DFT results

* the gas-phase dissociative ionization e⁻ + NCO → CN⁺ + O + 2 e⁻, parent molecule: the neutral radical of the isocyanato ligand: r2SCAN-D4//ωB97X-D3(BJ) (remark: not checked against measurements) thermodynamic energy threshold E<sub>thr</sub> at 0 K 20.12 eV
* pristine W(110), surface W atom (bonded to 10 W, and to C and Co of the adsorbate; level with the adsorbate-free surface's top heavy atom) beside reacted CoCp(CO)2 (split into C6H5CoO (on W) and CO (on W)), coverage 0.88 per nm²: PBEsol ΔSCF on r2SCAN+rVV10 geometries (remark: its lab check passed, but had no case like this; other products may be lower) W 4f7/2 BE (vs. E<sub>F</sub>, one-point calibration to experiment) 31.31 eV, W 4f7/2 BE shift from the substrate signal -0.08 eV
* Al(N(CH3)2)(CH3)2 adsorbed on Mo(110): detailed balance with unit sticking on rev-vdW-DF2 (remark: this method missed its lab check on binding energies; some starts fell apart, so it may be short-lived) log10(k<sub>des</sub>/s⁻¹) at 200 °C -6.7, log10(k<sub>des</sub>/s⁻¹) at 300 °C -2.2, log10(k<sub>des</sub>/s⁻¹) at 400 °C 0.9
* gaseous BrNO, name: nitrosyl bromide: ωB97X-D3(BJ) ZPVE 0.175 eV
* gaseous IrH2F, name: fluorodihydridoiridium: binary-encounter-Bethe (BEB) theory on Hartree-Fock orbitals with an ωB97M-V threshold (remark: not checked against measurements; Hartree-Fock's electronic state may differ from DFT's) σ<sub>ion</sub> (total, electron impact, 70 eV) 7.50 Å², σ<sub>ion</sub> (total, electron impact, 100 eV) 7.52 Å², σ<sub>ion</sub> (total, electron impact, 200 eV) 6.31 Å², σ<sub>ion</sub> (total, electron impact, 500 eV) 3.90 Å², σ<sub>ion</sub> (total, electron impact, 1000 eV) 2.42 Å²
* regular In–O bond near the a-SiO<sub>2</sub>/a-InGaZnO<sub>4</sub> interface (model 2), 0.4 Å into the amorphous SiO2 from interface 1, total charge 0, reaction: among the atoms of In-O + H2, a step that breaks H-H and forms In-H and O-H: r2SCAN + transition-state theory with a kT/h prefactor (remark: one path at one site in one model; a more direct path may be much lower; not checked against measurements) decadic logarithm of the forward rate constant in 1/s, corrected for zero-point energy, at 125 °C -7.0, decadic logarithm of the forward rate constant in 1/s, corrected for zero-point energy, at 400 °C 1.4
* amorphous In-Ga oxide (In:Ga = 1:1), In atom (bonded to 6 O at 2.03 to 2.41 Å), defect-free, quenched sample 1: HSE06 on r2SCAN geometries (remark: such values missed their lab check, which had only other elements; a learned potential made the glass) ¹¹⁵In NQCC (C_Q) -313 MHz
* substitutional Ru on the Ta site in amorphous Ta<sub>2</sub>N, mean over sites: PBEsol on r2SCAN geometries (remark: not checked against measurements; a learned potential made the glass; some hops differ from the host atom's; only 2 sites gave a value; sites were chosen for an easy hop of the host's atom) solute–vacancy binding energy for an adjacent Ta vacancy (positive = attraction) -0.17 eV, Q − Q<sub>self</sub> for the vacancy hop, with Ta as the self-diffusing atom (barrier difference less binding) -0.06 eV
* insertion Si(CH<sub>3</sub>)<sub>4</sub>(g) + SiH<sub>2</sub>(g) → CH<sub>3</sub>SiH<sub>2</sub>Si(CH<sub>3</sub>)<sub>2</sub>CH<sub>3</sub>(g): ωB97X-D3(BJ) Hirshfeld charge on the less positive Si at the reaction site in the product 0.21 e, Hirshfeld charge on the more positive Si at the reaction site in the product 0.29 e
* pristine, atomically flat Rh(111) surface of fcc Rh, 100 Å² surface cell: LAK + Boltzmann transport (remark: the same calculation in r2SCAN missed its lab check) surface diffuseness 1 − p (0 = fully specular) 0.654, dρ/d(1/t) per surface in the thick-film limit 3.39 μΩ cm nm, unrelaxed 1 − p, with p the Fuchs specularity parameter (0 for specular reflection) 0.654, Δρ·d per surface, thick-film limit, p = 0 5.18 μΩ cm nm
* reaction LuF<sub>2</sub>(g) → LuF(g) + F(g): CCSD(T)//ωB97X-D3(BJ) (remark: not checked against measurements) 0 K bond dissociation energy 5.71 eV
* Si in No. 227, in uniaxial strain normal to (110), lateral lattice held: r²SCAN small-strain longitudinal modulus 198 GPa
* one Cl atom replacing one O atom in amorphous In-Ga oxide (In:Ga atomic ratio 1:2), at an O site originally bonded to Ga at 1.94 Å, Ga at 1.97 Å, In at 2.19 Å: HSE (remark: a learned potential made the glass; not checked against measurements; one site in one model) reaction energy for filling the oxygen vacancy with ½Cl<sub>2</sub> (charge state 0 → +1, Fermi level at the CBM, negative if favorable) -2.42 eV, reaction energy for filling the oxygen vacancy with ½Cl<sub>2</sub> (charge state +2 → +1, Fermi level at the CBM, negative if favorable) -1.69 eV
* H<sub>2</sub>_ads → 2 H_ads on Ru(0001) (CO precoverage = 9.8 nm⁻²), 1.02 nm² cell: rev-vdW-DF2 (remark: not checked against measurements) reaction energy with each species adsorbed separately -0.61 eV
* N on O's site in amorphous In-Ga oxide (In:Ga = 3:1), at an O site originally bonded to Ga at 1.95 Å, In at 2.14 Å, In at 2.26 Å, In at 2.45 Å, Fermi level at the conduction band minimum, against ½N2 and ½O2: HISS (remark: a learned potential made the glass; not checked against measurements, and a related check on crystals missed; a single hole may be bound too weakly; one site in one model) formation energy at charge 0 5.13 eV
* AlSb in F-43m, slip by 1/2[1-10] on (111), in the glide set: r²SCAN (remark: not checked against measurements) unstable stacking-fault energy, also relaxed sideways 1130 mJ/m², normalised shear displacement at the peak of the γ-line, relaxed laterally and along the normal 0.25